Calculated properties

* CaNi₂AgZn₂ in P3̄m1: vdW-DF2 lowest optical phonon at the zone centre (negative if imaginary) 81.00 cm⁻¹
* Na₂CdSnCl₆ in R3: DFT-PBEsol lowest optical phonon at the zone centre (negative if imaginary) 65.60 cm⁻¹
* GdHBr2 in P63/mmc, on the lattice of ErHBr2: r2SCAN+D3(BJ) lowest optical phonon at the zone centre (negative if imaginary) 19.04 cm⁻¹
* Sn₅GeSi₃C in Cm, at 1.5 GPa: PET-MAD-S 1.6 (machine-learned potential) lowest optical phonon at the zone centre (negative if imaginary) 50.61 cm⁻¹